DFT results

orthorhombic Nb5Ge4 (No. 62), (0 1 0) facet; DFT-r2SCAN; γ_surf: 1.54 J/m^2